We ran r2SCAN+rVV10 on La2SnBi4 in I4/mmm, No. 139 and found that its volume per atom is 33 Å³ per atom.
We ran r2SCAN on LiCaMnH8 in I-4, No. 82 and found that its volume per atom is 8 Å³ per atom.
When Pt4Ga3Al in R3, No. 146 is calculated with r2SCAN, the volume per atom is 15 Å³ per atom.
We ran r2SCAN on ScZr4 in I4/m and found that its volume per atom is 23 Å³ per atom.
We ran r2SCAN on TiW in P21/m, No. 11 and found that its volume per atom is 16 Å³ per atom.
We ran r2SCAN on Ba2PdAl7 in P-4m2, No. 115 and found that its volume per atom is 23 Å³ per atom.
We ran r2SCAN on RaCaOsO6 in P312, No. 149 and found that its volume per atom is 17 Å³ per atom.
We ran r2SCAN on BaPdGe2 in R-3m, No. 166 and found that its volume per atom is 24 Å³ per atom.